Calculated properties

| compound | symmetry | functional | Bader partial charge averaged over Sr sites [e] | Bader partial charge averaged over Ni sites [e] | Bader partial charge averaged over Au sites [e] |
|---|---|---|---|---|---|
| Sr$_{6}$NiAu$_{2}$ | No. 148 | r2SCAN | 1.01 | -2.33 | -1.87 |